With RPBE-D3//r2SCAN+rVV10, we obtain for amorphous HfO$_{2}$ bearing 6.7 OH per nm², with adsorbed H$_{2}$O$_{2}$ (associative (non-dissociative) adsorption at 0.84 nm⁻²) (remark: not checked against measurements; one small patch, and a learned potential made the glass) an E$_{ads}$ (negative for stable adsorption) of -0.97 eV.

Calculations on Ru(EtCp)(dmpd) adsorbed on Ru(0001) precovered with 1.3 (EtCp) per nm² (1.59 nm² cell, dmpd: 2,4-dimethylpentadienyl) with optB88-vdW//rev-vdW-DF2 (remark: the same calculation in rev-vdW-DF2 missed its lab check on clean surfaces) yield an adsorption energy (negative values indicate binding) of -1.30 eV and an adsorption energy penalty vs. the clean surface (positive = weaker binding) of 0.19 eV.

Calculations on cyclo[CH2CH2CH2CHCH] adsorbed on Co(0001) with RPBE//rev-vdW-DF2 (remark: the same calculation in rev-vdW-DF2 missed its lab check) yield an adsorption energy (negative values indicate binding) of 0.20 eV and a reaction energy of formation from gaseous CH$_{4}$ and gaseous H$_{2}$ of 5.58 eV.

With r2SCAN+rVV10, we obtain for Pd(acac)2 adsorbed on bare Cu(111) (associative (non-dissociative) adsorption at 0.67 nm⁻²) (remark: this method missed its lab check) an E$_{ads}$ (negative for stable adsorption) of -1.98 eV.

Calculations on tBuCOOH adsorbed on amorphous Al2O3 with 7.2 OH per nm² (associative (non-dissociative) adsorption at 0.90 nm⁻²) with r2SCAN+rVV10 (remark: not checked against measurements; one small patch, and a learned potential made the glass; the surface is metastable, as it has a lower form) yield an E$_{ads}$ (negative for stable adsorption) of -1.56 eV.

With RPBE-D3//r2SCAN+rVV10, we obtain for BuNH2 adsorbed on Si(100)-(2×1), with one H on each dimer atom (associative (non-dissociative) adsorption at 0.85 nm⁻²) (remark: not checked against measurements) an E$_{ads}$ (negative for stable adsorption) of -0.35 eV.

With r2SCAN+rVV10, we obtain for 1,3-dimethylimidazol-2-ylidene adsorbed on bare θ-TaN(0001), ending in Ta (associative (non-dissociative) adsorption at 1.12 nm⁻²) (remark: this method missed its lab check; the surface is metastable, as it has a lower form) an E$_{ads}$ (negative for stable adsorption) of -5.22 eV.

With RPBE-D3//r2SCAN+rVV10, we obtain for NH$_{3}$* on bixbyite Y$_{2}$O$_{3}$(111) fluorinated with 3.1 bridging F per nm² (associative (non-dissociative) adsorption at 0.52 nm⁻²) (remark: not checked against measurements) an E$_{ads}$ (negative for stable adsorption) of -0.96 eV.

Calculations on C2H6 adsorbed on Si-terminated ZrSi2(021) (axes c < a < b) with r2SCAN+rVV10//rev-vdW-DF2 (remark: the same calculation in rev-vdW-DF2 missed its lab check) yield an adsorption energy (negative values indicate binding) of -0.21 eV and a reaction energy of formation from gaseous CH$_{4}$ and gaseous H$_{2}$ of 0.59 eV.

Calculations on MoO2Cl2 adsorbed on bare Rh(111) (coverage 1.01 per nm², intact) with rev-vdW-DF2 (remark: the same calculation in r2SCAN+rVV10 missed its lab check; at best metastable, as a reacted form is lower in r2SCAN+rVV10) yield an E$_{ads}$ (negative for stable adsorption) of -1.87 eV.

Calculations on cyclo[C(CH2CH3)(SiH3)CHCHCHCH] adsorbed on Ni-terminated δ-Ni2Si(100) (axes b < a < c) with rev-vdW-DF2 (remark: this method missed its lab check) yield an adsorption energy (negative values indicate binding) of -3.08 eV and a formation energy relative to CH$_{4}$(g), SiH$_{4}$(g) and H$_{2}$(g) of 4.14 eV.

Calculations on In(NMe2)3 adsorbed on bare amorphous InGaZnO4 (coverage 0.86 per nm², intact) with RPBE-D3//r2SCAN+rVV10 (remark: not checked against measurements; one small patch, and a learned potential made the glass; counts from the monomer, though the vapour can be largely dimers) yield an E$_{ads}$ (negative for stable adsorption) of -3.73 eV.

Calculations on bis(1-dimethylamino-2-propoxo)copper adsorbed on α-cristobalite SiO2(101) with 4.9 single silanols per nm² (associative (non-dissociative) adsorption at 0.61 nm⁻²) with r2SCAN+rVV10 (remark: this method missed its lab check) yield an E$_{ads}$ (negative for stable adsorption) of -1.93 eV.

With RPBE-D3//r2SCAN+rVV10, we obtain for WCl5 adsorbed on bare MgO(100) (coverage 0.71 per nm², intact) (remark: not checked against measurements; a bond of the surface opens) an E$_{ads}$ (negative for stable adsorption) of -2.80 eV.

Calculations on AlCl3 on the fluorinated β-Ga2O3(010) surface carrying 2.9 terminal and 8.7 bridging F atoms per nm² (coverage 0.73 per nm², intact) with ωB97M-V//r2SCAN+rVV10 (remark: not checked against measurements; counts from the monomer, though the vapour can be largely dimers; the surface is metastable, as it has a lower form) yield an E$_{ads}$ (negative for stable adsorption) of -2.47 eV.

Calculations on SiH$_{3}$I on Si-terminated TiSi(210) (b < c < a setting) with RPBE//rev-vdW-DF2 (remark: the same calculation in rev-vdW-DF2 missed its lab check) yield an adsorption energy (negative values indicate binding) of -0.76 eV and a formation energy relative to SiH$_{4}$(g), HI(g) and H$_{2}$(g) of -1.37 eV.

With HSE06-D3//r2SCAN+rVV10, we obtain for SF6 adsorbed on a free monolayer of MoS2 (coverage 0.72 per nm², intact) (remark: not checked against measurements) an E$_{ads}$ (negative for stable adsorption) of -0.26 eV.

Calculations on NH3 adsorbed on Al-terminated RuAl(100) with optB88-vdW//rev-vdW-DF2 (remark: the same calculation in rev-vdW-DF2 missed its lab check) yield an adsorption energy (negative values indicate binding) of -0.92 eV.

With RPBE//rev-vdW-DF2, we obtain for adsorbed HI on Mo(321) (remark: the same calculation in rev-vdW-DF2 missed its lab check) an adsorption energy (negative values indicate binding) of -0.42 eV.

With RPBE-D3//r2SCAN+rVV10, we obtain for Hf(OtBu)4 adsorbed on β-Si3N4(0001) with 6.0 NH2 and 6.0 NH per nm² (coverage 0.67 per nm², intact) (remark: not checked against measurements) an E$_{ads}$ (negative for stable adsorption) of -0.98 eV.

With ωB97M-V//r2SCAN+rVV10, we obtain for octafluorocyclobutane adsorbed on hydroxylated anatase TiO2(001), with 4.7 terminal OH per nm² (associative (non-dissociative) adsorption at 0.78 nm⁻²) (remark: not checked against measurements; the real surface's reconstruction is left out) an E$_{ads}$ (negative for stable adsorption) of -0.48 eV.

Calculations on clean monoclinic ZrO$_{2}$($\bar{1}$11) substrate after H$_{2}$ adsorption (associative (non-dissociative) adsorption at 0.75 nm⁻²) with rev-vdW-DF2//r2SCAN+rVV10 yield an E$_{ads}$ (negative for stable adsorption) of -0.15 eV.

With r2SCAN+rVV10//rev-vdW-DF2, we obtain for the HCl adsorbate on a tetragonal MoSi$_{2}$(112) slab with Si termination and a pre-existing Cl adlayer of 8.1 atoms nm⁻² (cell cross-section 1.24 nm^2) (remark: the same calculation in rev-vdW-DF2 missed its lab check on clean surfaces; the surface itself rearranges; the layer rearranges into a lower form than its reference; may include a further rebuilding of the surface) an adsorption energy (negative values indicate binding) of -0.20 eV and an adsorption energy penalty vs. the clean surface (positive = weaker binding) of 0.09 eV.

Calculations on CH$_{3}$F adsorbed on the (110) facet of Al$_{3}$Ti with Al as the terminating layer with r2SCAN+rVV10//rev-vdW-DF2 (remark: the same calculation in rev-vdW-DF2 missed its lab check) yield an adsorption energy (negative values indicate binding) of -0.28 eV and a formation energy relative to CH$_{4}$(g), HF(g) and H$_{2}$(g) of 0.92 eV.